When monoclinic Ca2In4S5O3 (#8) is calculated with SevenNet-0+D3(BJ) (machine-learned potential) (remark: doubtful: the cell and its end members may not have kept one structure), the excess enthalpy over a mechanical mixture of Fd-3m CaIn2O4 and Fd-3m CaIn2S4 is 54.77 meV per atom. When TiAs (P63/mmc) is calculated with PBEsol, the electronic DOS in a window of about ±0.2 eV centered on the Fermi energy is 0.422 states/eV per atom.